## GaAs in F$\bar{4}$3m, no. 216, S_As at the (111) extrinsic stacking fault, net charge +1, measured from its energy in the bulk on whichever side of the polar fault is lower in energy
HSE06 on r²SCAN geometries (VASP) results
remark: not checked against measurements; uncertain by about 0.005 eV from the potential step across the fault
segregation energy in a cubic-stacked layer 1.2 Å from the fault centre towards the cation face: -0.001 eV
E$_{site}$ (hexagonal stacking, 2.0 Å from the fault midplane toward the anion face): -0.018 eV
E$_{site}$ at d = 4.5 Å from the fault center (cation-face side, hexagonal layer): -0.018 eV

## SiC in P6$_3$mc, no. 186, carbon occupying the silicon site at a fault with the (4,1) stacking sequence on the (0001) plane, 4H phase, Zhdanov symbol read toward the Si-terminated face, defect charge 0, with respect to its quasi-cubic bulk site
PBEsol on rescaled r²SCAN geometries (VASP) results
remark: not checked against measurements
segregation energy in a cubic-stacked layer 0.3 Å from the fault centre towards the cation face: 0.022 eV
site energy at 2.2 Å from the fault center toward the anion face (cubic stacking): 0.018 eV
site energy at 4.7 Å from the fault center toward the anion face (cubic stacking): -0.012 eV

## GaP in F$\bar{4}$3m, no. 216, Al_Ga at the ISF on the (111) plane, charge q = 0, vs. the same site in the bulk crystal
PBEsol on rescaled r²SCAN geometries (VASP) results
remark: not checked against measurements
E$_{site}$ at d = 0.4 Å from the fault center (cation-face side, hexagonal layer): -0.010 eV
E$_{site}$ (hexagonal stacking, 2.8 Å from the fault midplane toward the anion face): -0.002 eV

## Al$_3$Sc in Pm$\bar{3}$m, no. 221, Al replacing Sc at the coherent twin interface with (111) twin plane, mirror twin, relative to the corresponding bulk site
r²SCAN (VASP) results
remark: not checked against measurements
E$_{seg}$ (0.0 Å from the fault midplane, coordinated by 12 Al): -0.156 eV
E$_{seg}$ (2.3 Å from the fault midplane, coordinated by 12 Al): -0.156 eV
E$_{seg}$ (4.7 Å from the fault midplane, coordinated by 12 Al): 0.014 eV

## Ag in Fm$\bar{3}$m, no. 225, Sb_Ag at the ISF on the (111) plane, referenced to the corresponding site in the bulk crystal
r²SCAN (VASP) results
remark: not checked against measurements
site energy at 1.2 Å from the fault center (hexagonal stacking): -0.054 eV
site energy at 3.6 Å from the fault center (cubic stacking): -0.022 eV
site energy at 5.9 Å from the fault center (cubic stacking): -0.006 eV
site energy at 10.7 Å from the fault center (cubic stacking): -0.001 eV

## Si in Fd$\bar{3}$m, no. 227, B_Si at the ISF on the (111) plane, defect charge 0, associated carrier present (high-doping regime), vs. its site in the bulk
HSE06 on r²SCAN geometries (VASP) results
remark: not checked against measurements; the cell has little or no gap; may be wrong, to judge by measurements
site energy at 0.4 Å from the fault center (hexagonal stacking): -0.023 eV
site energy at 2.8 Å from the fault center (hexagonal stacking): -0.018 eV
site energy at 3.6 Å from the fault center (cubic stacking): -0.042 eV

## Ge in Fd$\bar{3}$m, no. 227, Fe in an interstitial site at the intrinsic (111) stacking fault, 0 charge state, referenced to its preferred site in the bulk
r²SCAN (VASP) results
remark: not checked against measurements
E$_{seg}$ (0.0 Å from the fault midplane, coordinated by 6 Ge): -0.116 eV
E$_{seg}$ (0.8 Å from the fault midplane, coordinated by 3 Ge): 0.210 eV
E$_{seg}$ (1.6 Å from the fault midplane, coordinated by 6 Ge): -0.136 eV
E$_{seg}$ (1.6 Å from the fault midplane, coordinated by 4 Ge): 0.168 eV
E$_{seg}$ (3.3 Å from the fault midplane, coordinated by 6 Ge): 0.037 eV
E$_{seg}$ (11.5 Å from the fault midplane, coordinated by 6 Ge): 0.170 eV

## Al in Fm-3m, Zn on Al's site at the intrinsic stacking fault on (111), relative to its site in the bulk
r²SCAN (VASP) results
remark: not checked against measurements
site energy at 1.2 Å from the fault center (hexagonal stacking): 0.007 eV
site energy at 3.5 Å from the fault center (cubic stacking): 0.025 eV
site energy at 5.8 Å from the fault center (cubic stacking): -0.005 eV
site energy at 10.4 Å from the fault center (cubic stacking): -0.001 eV